Computed values

With r2SCAN+rVV10, we obtain for ErAgP<sub>2</sub>Se<sub>6</sub> in #163 a main component V<sub>zz</sub> of the EFG tensor at Ag of -1.60 ×10²¹ V/m², an EFG asymmetry parameter η at the Ag site of 0.00, a main component V<sub>zz</sub> of the EFG tensor at P of -0.027 ×10²¹ V/m², an EFG asymmetry parameter η at the P site of 0.00, a main component V<sub>zz</sub> of the EFG tensor at Se of 44.5 ×10²¹ V/m² and an EFG asymmetry parameter η at the Se site of 0.13. Calculations on Tl<sub>2</sub>Ag<sub>2</sub>CdF<sub>6</sub> in #12 with r2SCAN meta-GGA yield an effective mass of electrons of 1.10 m0. With r2SCAN meta-GGA, we obtain for α-Na<sub>2</sub>CO<sub>3</sub> a main component V<sub>zz</sub> of the EFG tensor at C of 3.22 ×10²¹ V/m², an EFG asymmetry parameter η at the C site of 0.00, a main component V<sub>zz</sub> of the EFG tensor at O of -11.9 ×10²¹ V/m², an EFG asymmetry parameter η at the O site of 0.96, an absolute value of the nuclear quadrupole coupling constant of oxygen of 7.39 MHz and a highest pure quadrupole resonance frequency of oxygen of 1.97 MHz. Calculations on SrSnB<sub>2</sub>S<sub>6</sub> in #148 with r2SCAN meta-GGA yield a linear pressure coefficient of E<sub>g</sub> of 28.2 meV/GPa, a calculated dE_g/d ln V of -1.38 eV, a calculated direct-gap volume deformation potential a<sub>V</sub> of -2.76 eV and a bulk modulus of elasticity of 49.0 GPa. With r2SCAN meta-GGA, we obtain for YTaPt6 in P4/mmm an average interband ε₂ between 800 and 2500 nm of 21. With r2SCAN meta-GGA, we obtain for Ti<sub>4</sub>Ta<sub>2</sub>Al<sub>3</sub>N<sub>3</sub> in #15 a number of 3d electrons per titanium atom in filled states of 2.8, a barycentre of the filled part of the Ti 3d band referenced to the Fermi energy of -2.58 eV, a number of 5d electrons per tantalum atom in filled states of 3.7, a barycentre of the filled part of the Ta 5d band referenced to the Fermi energy of -3.25 eV, a number of 3p electrons per aluminum atom in filled states of 2.3 and a barycentre of the filled part of the Al 3p band referenced to the Fermi energy of -3.26 eV. With r2SCAN meta-GGA, we obtain for Ag2CuAlSe4 in I-4 an elastic constant C<sub>11</sub> of 67.7 GPa, an elastic constant C<sub>12</sub> of 64.4 GPa, an elastic constant C<sub>13</sub> of 56.5 GPa, an elastic constant C<sub>33</sub> of 66.5 GPa, an elastic constant C<sub>44</sub> of 12.8 GPa and an elastic constant C<sub>66</sub> of 18.2 GPa. With r2SCAN meta-GGA, we obtain for ferrite (Fe) a real dielectric function ε<sub>1</sub>(633 nm) of -0.06 and an Im(ε) at 633 nm of 18. Calculations on Sc<sub>2</sub>Rh<sub>2</sub>Ga in #71 with r2SCAN meta-GGA yield a CIELAB lightness L* of 73, a CIE 1976 a* coordinate of 4, a CIELAB b* of -2 and a C* (CIELAB color) of 5. Calculations on Hf<sub>2</sub>CoPd in #12 with r2SCAN meta-GGA yield a N(E<sub>F</sub>) of 0.44 per eV per atom. With r2SCAN meta-GGA, we obtain for Cs<sub>2</sub>Sr(TeO<sub>3</sub>)<sub>2</sub> in #166 an energy separation ΔE to the next valence band of 0.06 eV. Calculations on YCu in #63 with r2SCAN meta-GGA yield a Cu–Cu nearest-neighbor distance of 2.66 Å and a minimum Y–Cu interatomic distance of 2.85 Å. Calculations on AgZn<sub>2</sub>Ga in #44 with r2SCAN meta-GGA yield an Ag 4d projected DOS at the Fermi level (states/eV per Ag atom) of 0.063, a Zn 3d projected DOS at the Fermi level (states/eV per Zn atom) of 0.009, a Ga 4s projected DOS at the Fermi level (states/eV per Ga atom) of 0.15 and a Ga 4p projected DOS at the Fermi level (states/eV per Ga atom) of 0.28. Calculations on Rb<sub>6</sub>AgF<sub>12</sub> in #148 with r2SCAN meta-GGA yield an Ag local moment of -0.96 μ_B. Calculations on Sr<sub>2</sub>Au<sub>7</sub>Zn<sub>12</sub> in #174 with r2SCAN meta-GGA yield an atomic volume of 18.0 Å^3/atom. Calculations on Ho<sub>2</sub>Al in #62 with r2SCAN meta-GGA yield a reflectance dip wavelength of 430 nm and a R<sub>min</sub> at the reflectivity dip of 47 %. With r2SCAN meta-GGA, we obtain for La<sub>3</sub>Ni<sub>4</sub>Al<sub>4</sub> in #217 an average volume of lanthanum atoms by Bader partitioning of 23.3 Å³, an average volume of nickel atoms by Bader partitioning of 20.9 Å³ and an average volume of aluminum atoms by Bader partitioning of 14.5 Å³. With r2SCAN meta-GGA, we obtain for Gd<sub>3</sub>Al<sub>5</sub>O<sub>12</sub> in #230 an effective mass of electrons of 2.50 m0. With r2SCAN meta-GGA, we obtain for Hf2TaAl in P4/mmm a minimum Hf–Ta interatomic distance of 2.93 Å and a minimum Hf–Al interatomic distance of 2.95 Å. With r2SCAN+rVV10, we obtain for Cs2NiTe2 in Immm a conduction-band effective mass along a of 0.62 m0, a b-axis electron effective mass of 0.85 m0 and an electron m* (∥ c) of 5.2 m0. Calculations on SrPd<sub>2</sub>SnSi in #129 with r2SCAN meta-GGA yield an absorptive part of the interband relative permittivity at 0.5 eV of 44, an absorptive part of the interband relative permittivity at 0.75 eV of 48, an absorptive part of the interband relative permittivity at 1 eV of 41, an absorptive part of the interband relative permittivity at 1.25 eV of 29, an absorptive part of the interband relative permittivity at 1.5 eV of 27 and an absorptive part of the interband relative permittivity at 2 eV of 10. With r2SCAN+rVV10, we obtain for C16H12N2 in P21/c an atomic volume of 9.6 Å^3/atom. With r2SCAN meta-GGA, we obtain for RbAgAc<sub>2</sub>F<sub>8</sub> in #47 a minimum Ac–F interatomic distance of 2.51 Å, a minimum Ag–F interatomic distance of 2.62 Å and a minimum Rb–F interatomic distance of 2.75 Å. With r2SCAN meta-GGA, we obtain for Ta6Mo5Zn in Immm a ΔH<sub>f</sub> of -0.15 eV/atom.